DFT results

Calculations on interstitial Cd in amorphous Al2O3 (charge state +2, EF at midgap, averaged over the lowest-energy site of each cell) with HSE06 on r²SCAN geometries (remark: not checked against measurements; a learned potential made the glass) yield a formation energy with μ_Cd set to the energy of an isolated Cd atom of 0.04 eV.